{"compound": "NO(ads) on NiAl(100) with Al termination", "method": "rev-vdW-DF2", "remark": "this method missed its lab check on binding energies", "ΔG_ads (harmonic approximation, 200 °C, 10 Pa) [eV]": -2.73, "ΔG_ads (harmonic approximation, 300 °C, 10 Pa) [eV]": -2.47, "ΔG_ads (harmonic approximation, 400 °C, 10 Pa) [eV]": -2.21}
{"compound": "Al(dmap)Cl2 adsorbed on Al/Cu-terminated η2-CuAl(001) (axes b < c < a)", "system": "dmap: 1-dimethylamino-2-propoxide", "method": "r2SCAN+rVV10//rev-vdW-DF2", "remark": "the same calculation in rev-vdW-DF2 missed its lab check on binding energies", "ΔG_ads (harmonic approximation, 200 °C, 10 Pa) [eV]": -0.76, "ΔG_ads (harmonic approximation, 300 °C, 10 Pa) [eV]": -0.47, "ΔG_ads (harmonic approximation, 400 °C, 10 Pa) [eV]": -0.18}
{"compound": "H2 adsorbed on Al-terminated Ni2Al3(10-11)", "method": "optB88-vdW//rev-vdW-DF2", "remark": "the same calculation in rev-vdW-DF2 missed its lab check on binding energies", "ΔG_ads (harmonic approximation, 200 °C, 10 Pa) [eV]": 0.62, "ΔG_ads (harmonic approximation, 300 °C, 10 Pa) [eV]": 0.75, "ΔG_ads (harmonic approximation, 400 °C, 10 Pa) [eV]": 0.88}
{"compound": "CH3NCH2 on the Al/Cu-terminated (101) facet of the θ phase of CuAl2", "method": "optB88-vdW//rev-vdW-DF2", "remark": "the same calculation in rev-vdW-DF2 missed its lab check on binding energies", "ΔG_ads (harmonic approximation, 200 °C, 10 Pa) [eV]": -0.27, "ΔG_ads (harmonic approximation, 300 °C, 10 Pa) [eV]": 0.01, "ΔG_ads (harmonic approximation, 400 °C, 10 Pa) [eV]": 0.28}
{"compound": "SiH3N(CH3)2 on the mixed silicon/titanium-terminated Ti5Si3 (0001) surface", "method": "optB88-vdW//rev-vdW-DF2", "remark": "the same calculation in rev-vdW-DF2 missed its lab check on binding energies; the program warned about an electronic state", "ΔG_ads (harmonic approximation, 200 °C, 10 Pa) [eV]": -1.50, "ΔG_ads (harmonic approximation, 300 °C, 10 Pa) [eV]": -1.19, "ΔG_ads (harmonic approximation, 400 °C, 10 Pa) [eV]": -0.89}
{"compound": "AlF3 adsorbed on Al/Ru-terminated RuAl(110)", "method": "rev-vdW-DF2", "remark": "this method missed its lab check on binding energies", "ΔG_ads (harmonic approximation, 200 °C, 10 Pa) [eV]": -0.43, "ΔG_ads (harmonic approximation, 300 °C, 10 Pa) [eV]": -0.19, "ΔG_ads (harmonic approximation, 400 °C, 10 Pa) [eV]": 0.06}
{"compound": "Al(CH3)2Cp adsorbed on Al-terminated D023-ZrAl3(110)", "method": "rev-vdW-DF2", "remark": "this method missed its lab check on binding energies; some starts fell apart, so it may be short-lived", "ΔG_ads (harmonic approximation, 200 °C, 10 Pa) [eV]": 0.03, "ΔG_ads (harmonic approximation, 300 °C, 10 Pa) [eV]": 0.33, "ΔG_ads (harmonic approximation, 400 °C, 10 Pa) [eV]": 0.63}
{"compound": "CH3CH2CH2CH3 on the mixed cobalt/silicon-terminated CoSi2 (110) surface", "method": "rev-vdW-DF2", "remark": "this method missed its lab check on binding energies", "ΔG_ads (harmonic approximation, 200 °C, 10 Pa) [eV]": 0.68, "ΔG_ads (harmonic approximation, 300 °C, 10 Pa) [eV]": 0.91, "ΔG_ads (harmonic approximation, 400 °C, 10 Pa) [eV]": 1.13}